When polar orthorhombic (Pca21) HfO2 with Cd on 6.25% of the cation sites and compensating vacancies on 3.12% of the O sites (stress-free, one quasi-random Hf30Cd2O62 cell, single domain, axis 1 the long one and 3 along the polarization as counted from fluorite) is calculated with DFT (PBEsol) (remark: not checked against measurements), the piezoelectric tensor component d33 is -1.5 pm/V, the piezoelectric tensor component d31 is -1.8 pm/V, the piezoelectric tensor component d32 is -2.4 pm/V, the piezoelectric tensor component d15 is -1.7 pm/V, the piezoelectric tensor component d24 is 6.8 pm/V and the piezoelectric strain coefficient d33,f of a laterally clamped film, along c is -2.94 pm/V. When Bi on Si's site in Si2ON2 (Cmc21) (in the growth that favours it most, with chemical potentials relative to the elements of 0 eV for Bi and -1.69 eV for Si) is calculated with r2SCAN with HSE06 band edges (remark: not converged with the cell's size; an unsure finite-size correction; not checked against measurements), the energy of formation for net charge -3 with the electron chemical potential at the VBM is 20.62 eV, the energy of formation for net charge -4 with the electron chemical potential at the VBM is 26.32 eV and the energy of formation for net charge -5 with the electron chemical potential at the VBM is 33.33 eV. We ran r2SCAN meta-GGA on an In atom (bonded to 5 O; to 6 O without the defect; 2.46 Å from the defect) at interstitial H (charge -1; as H on metal; nearest metals Ga at 1.6 Å, In at 2.5 Å, In at 2.5 Å, Zn at 2.6 Å and Ga at 2.6 Å) in low-density amorphous InGaZnO₄ (5.53 g/cm³) (remark: not checked against measurements; a learned potential made the glass; usually not the lowest form at this charge; without the cell's charged background, about 0.2 eV higher per unit of positive charge; with the core hole its sign may differ) and found that its initial-state chemical shift of the In 1s binding energy from its mean in the defect-free film is 0.26 eV and its initial-state contribution to the In 1s binding energy shift, referenced to the same atom with no defect present is 0.12 eV. When an unsupported (112̄0) slab of corundum-type α-Ga₂O₃ (space group R3̄c) containing 4 cation layers (bare slab, Miller indices for a 5.0 × 5.0 × 13.4 Å cell) is calculated with LDA on r2SCAN+rVV10 geometries (remark: not checked against measurements; it may have no barrier to the lower form; only metastable), the surface energy γ (mean of both faces) is 1.77 J m⁻², the energy relative to the bulk β (C2/m) phase is 530.2 meV per cation and the absolute vacuum-level difference between the two surfaces is 0.28 eV. We ran ωB97M(2)//PBE0-D3(BJ) on the gas-phase reaction InMe2(SiH3) → InMe2 + SiH3 (remark: not checked against measurements) and found that its enthalpy of bond dissociation at 298 K is 262.9 kJ/mol. When the reaction Hf(MeCp)2Me(OMe) → C14H19HfO* + H* (by C-H scission; Hf(MeCp)2Me(OMe) = methoxo(methyl)bis(methylcyclopentadienyl)hafnium) at a full inhibitor layer of butanal (bound by butanal → C4H7O* + ½ H2; 4.0 per nm²) on W (110), bare (cell footprint 1.48 nm²) is calculated with r2SCAN+rVV10 (remark: not checked against measurements), the transition-state level, with the zero of energy at the separated reactants is 1.22 eV, the reaction barrier from the adsorbed state is 1.99 eV and the inhibitor-induced shift in transition-state energy (inhibited minus uninhibited surface, each at its best site) is 4.16 eV. We ran HSE06 + one-dimensional multiphonon theory on interstitial Fe in diamond cubic Si (total magnetic moment 3 μB for q = +1 and 2 μB for q = 0) (remark: this level is far from its measurements; other routes probably dominate; such values missed their lab check badly, and real capture can be far faster) and found that its direct NMP electron capture cross section, 300 K, charge state +1 is 1.1e-16 cm², its direct NMP electron capture cross section, 150 K, charge state +1 is 2.6e-17 cm², its direct NMP electron capture cross section, 450 K, charge state +1 is 3.3e-16 cm², its direct multiphonon rate coefficient for electron capture at T = 300 K into the defect with initial charge q = +1 is 2.4e-09 cm³/s and its E_σ for electron capture near 300 K, initial charge state q = +1 is 0.07 eV. When gaseous GaF2(CO) (name: carbonyldifluorogallium) is calculated with ωB97M-V//ωB97X-D3(BJ) (remark: not checked against measurements), the adiabatic electron affinity (anion is a weakly bound complex of fragments) is 2.90 eV. When the reaction [C4H7O2]* + Ru(EtCp)2 → EtCp* + [C4H7O2]Ru(EtCp) (Ru(EtCp)2 = bis(ethylcyclopentadienyl)ruthenium) at a full inhibitor layer of butanoic acid (bound by nPrCOOH + OH* → C4H7O2* + H2O; 0.7 per nm²) on methylated amorphous SiO₂ as a model for SiOCH, with 2.8 Si–CH₃ nm⁻² and 1.4 OH nm⁻² (cell footprint 1.45 nm²) is calculated with r2SCAN+rVV10 (remark: not checked against measurements; one patch of a glass that a learned potential made; the slab may have a lower form), the reaction energy between isolated reactants and isolated products is 2.94 eV. We ran r2SCAN with spin–orbit coupling + Boltzmann transport on MoNi₃ intermetallic (Pmmn, No. 59) (with b the longer of the a and b axes) (remark: the same calculation in r2SCAN missed its lab check) and found that its a-axis phonon-limited resistivity at 673 K is 115 micro-ohm cm, its ρ_ph along the b axis at 673 K is 24.5 micro-ohm cm, its phonon-limited electrical resistivity along c at 673 K is 152 micro-ohm cm and its phonon-limited electrical resistivity at 673 K, averaged over directions is 53.4 micro-ohm cm. When an O atom (neighbours Zn at 2.00 Å (which has 4 O), Zn at 2.19 Å (5 O), In at 2.19 Å (6 O), In at 2.21 Å (6 O)) in amorphous mixed oxide of indium, gallium and zinc in the atomic proportions 5:1:6 (pristine structure from quench run 3, 1 eV line broadening, absolute energy scale set by the measured peak of ZnO) is calculated with r2SCAN with half a core hole (remark: not checked against measurements; a learned potential made the glass), the X-ray absorption cross-section σ at O K-edge peak 1 of 2 is 0.79 Mb and the σ_peak (O K-edge, 2nd of 2 peaks) is 1.43 Mb. We ran a collision-limit estimate on PBE0-D3(BJ) on the gas-phase reaction AlHF2 → AlHF + F (remark: not checked against measurements) and found that its log10 of the upper-bound first-order rate constant (s⁻¹) in the high-pressure limit at 200 °C is -52.3, its log10 of the upper-bound first-order rate constant (s⁻¹) in the high-pressure limit at 300 °C is -40.2 and its log10 of the upper-bound first-order rate constant (s⁻¹) in the high-pressure limit at 400 °C is -31.7. We ran HSE06-D3(BJ)//r2SCAN+rVV10 with a ωB97M-V cluster correction on the etch step (*N)SnF3 + HF(g) + H2O(g) → *NH + H2O(g) + SnF4(g) (HF breaking the last Sn-N back bond, with H2O as the proton's relay; once the site has reacted with 2 HF; Sn in place of the reacting Si atom; the site also has a dative bond to *NH; the site also has a dative bond to *NH2) on β-Si₃N₄(0001) with surface group densities of 6.0 nm⁻² for NH₂ and 6.0 nm⁻² for NH (computational cell spanning 1.50 nm² in the surface plane) (remark: not checked against measurements) and found that its co-adsorption energy of the two reactant molecules (negative if bound) is -1.15 eV, its ΔE_rxn with reactants and products at infinite separation is 1.46 eV, its energy change on forming the adsorbed products from the separated reactants is -1.54 eV and its energy cost of releasing both volatile products from the surface into the gas phase is 3.00 eV. When HF adsorbed on hydroxylated bixbyite In₂O₃(111) with 3.4 × 10¹⁴ bridging OH per cm² (coverage 0.56 per nm², reacted: split into F (on In) and H (on O), 1 F-H bond opened) is calculated with r2SCAN+rVV10 (remark: not checked against measurements; other products may be lower), the reactive adsorption energy from the gas (negative if exothermic) is -1.57 eV. We ran rev-vdW-DF2 on the elementary step SiH₂N(CH₃)₂* + * → N(CH₃)₂* + SiH₂* on Mo(111) (remark: this method missed its lab check) and found that its E_TS − E_IS, with the adsorbed reactant as initial state is 0.62 eV. When the ionizing electron–Fe(CO)₃(OH₂) collision in the gas phase that yields the Fe(CO)₂(OH₂) cation, a neutral CO fragment and 2 free electrons is calculated with r2SCAN-D4//ωB97X-D3(BJ) (remark: not checked against measurements), the 0 K thermochemical threshold energy is 8.38 eV. We ran r2SCAN with spin–orbit coupling on Li₁₃Sn₅ intermetallic (P3̄m1, No. 164) (crystal structure from r2SCAN) and found that its ρλ along the a axis at constant λ is 21.2 ×10⁻¹⁶ Ω m², its ρ₀λ product along c (constant mean free path approximation) is 45.2 ×10⁻¹⁶ Ω m² and its ratio λ/⟨σ⟩ of mean free path to direction-averaged conductivity (constant λ) is 25.8 ×10⁻¹⁶ Ω m². When a complex of substitutional Si on the Hf site and interstitial O in monoclinic HfO₂ (ground-state configuration in each charge state) is calculated with r2SCAN meta-GGA (remark: not checked against measurements), the relaxation volume at charge +1, Fermi level at the top of the valence band is 0.1 Å3 and the V_rel (q = +1, E_F = CBM) is 1.0 Å3. We ran HSE06 on r2SCAN geometries on an O atom (neighbours Zn at 2.06 Å (which has 4 O), In at 2.11 Å (5 O), In at 2.25 Å (6 O), In at 2.33 Å (6 O), Zn at 2.50 Å (5 O); H at 2.30 Å; 2.3 Å from the defect) at interstitial H (charge 0; as H on metal; nearest metals Zn at 1.7 Å, Zn at 1.8 Å, Zn at 2.8 Å, Zn at 2.9 Å and In at 2.9 Å) in amorphous oxide of In and Zn in the atomic ratio 1:3 (remark: a learned potential made the glass; the structure isn't a minimum in HSE06; this form is never the stable one in HSE06) and found that its s-orbital spin population in the atom's PAW sphere is 0.005 electrons and its spin-up minus spin-down p occupancy of the atom's PAW sphere is 0.093 electrons. We ran DFT (PBEsol) on Ni_3 on bare Ge(100)-p(2×2) with tilted (buckled) dimers (putative global minimum, including any reaction with the surface) (remark: the same calculation in r2SCAN+rVV10 missed its lab check; an atom lies within the surface; it reacts with the surface, and a lower structure may well be missing) and found that its average adatom–adatom binding energy per atom of the cluster, isolated-adatom reference (positive = attractive) is 0.26 eV, its formation energy per metal atom (reference: bulk metal) is 0.39 eV and its binding energy per atom relative to free atoms (positive = bound) is 5.07 eV. When an M-phase (P21/c) ZrO₂ (010) film with 6 layers of metal ions and vacuum on both sides (adsorbate density 2 HF/27 Å² on each face) is calculated with PBEsol on r2SCAN+rVV10 geometries (remark: not checked against measurements), the surface energy γ (mean of both faces, relative to the crystal and free HF at 0 K) is -0.84 J m⁻², the energy measured from the monoclinic (P21/c) bulk and a reservoir of free HF at 0 K is -235.2 meV per cation and the mean HF uptake energy per molecule, relative to the adsorbate-free film (negative if downhill) is -1.819 eV. When one fluorine atom captured by a single vacancy in Ag (Fm3̄m, No. 225) is calculated with PBEsol on rescaled r2SCAN geometries (remark: not checked against measurements; it has a very soft mode at the vacancy, so its vibrations are rough), the base-10 logarithm of the number of vacancies per host atom needed to bind half of the fluorine atoms at 100 °C is -24.3, the base-10 logarithm of the number of vacancies per host atom needed to bind half of the fluorine atoms at 400 °C is -14.6 and the base-10 logarithm of the number of vacancies per host atom needed to bind half of the fluorine atoms at 800 °C is -10.1. When the junction of two (111)-oriented face-centered cubic copper crystals separated by 4 atomic planes of (110)-oriented body-centered cubic tantalum (bottom-to-top order, 14:10:14 commensurate interface supercell (surface cells per layer), max. strain 2.1%, layer-to-layer twist of close-packed rows 9°, then 9°, top electrode twinned with respect to the bottom one) is calculated with DFT (PBEsol) (remark: the same calculation in r2SCAN missed its lab check; an idealized interface), the work of adhesion between the tantalum and the upper copper is 3.61 J m⁻². When the reaction cyclo[C(C(CH)(CH3))CCHC(CH3)(O)CHCH]* → cyclo[C(C(C)(CH3))CCHC(CH3)(O)CHCH]* + H* on Ru(10-11) is calculated with harmonic transition-state theory on rev-vdW-DF2 (remark: this method missed its lab check on barriers), the log10 k_fwd (s⁻¹) at 200 °C is 8.2, the log10 k_fwd (s⁻¹) at 300 °C is 9.1, the log10 k_fwd (s⁻¹) at 400 °C is 9.7 and the log10 of the site-normalized backward rate constant in s⁻¹ at unit coverages, 300 °C is 6.4.